We ran PBEsol on Nb3Al5 (Pmmm, #47) and found that its calculated density is 5.356 g/cc, its avg. NN distance rNN is 2.747 Å, its lattice parameter a is 3.839 Å, its cell length b is 4.023 Å, its length of lattice vector c is 8.303 Å and its avg. NN distance at the Nb site (12 neighbors) is 2.845 Å.
When Na2PbGeS4 (C2/m) is calculated with LAK (remark: doubtful: it includes the strain energy of another functional's geometry), the formation energy from the elements is -0.7 eV per atom.
We ran PBEsol on LaInSeTe (R3m, #160) and found that its electron band mass is 0.68 m0.
We ran PBEsol on AlSb (Pa-3) and found that its formation energy from the elements is 0.0 eV per atom. In experiments on AlSb (F-43m), the formation enthalpy is -50.4 kJ/mol (298 K).